Compound  Symmetry  System  Method  Remark  Surface energy [J m-2]
zinc metatitanate (ZnTiO₃)  P1̄  (110) slab, 11.7 Å slab  TM  doubtful: it includes the strain energy of another functional's geometry  1.1
TaNb₆Mo₂  C2/m  (100) slab, 19.5 Å slab  DFT (PBEsol)  -  3.1